Computed values

Calculations on LaY2NbO7 (space group No. 63) with DFT (PBE) (remark: doubtful: it includes the strain energy of another functional's geometry) yield a mixing enthalpy with respect to Cmcm La3NbO7 and Cmcm Y3NbO7 of -30.10 meV per atom.

With DFT (PBEsol), we obtain for LaY5Nb2O14 (space group No. 12) (remark: doubtful: the cell and its end members may not have kept one structure) a mixing enthalpy with respect to Cmcm La3NbO7 and Cmcm Y3NbO7 of -17.14 meV per atom.

Calculations on La2YNbO7 (space group No. 40) with rSCAN (remark: doubtful: it includes the strain energy of another functional's geometry) yield a mixing enthalpy with respect to Cmcm La3NbO7 and Cmcm Y3NbO7 of -14.26 meV per atom.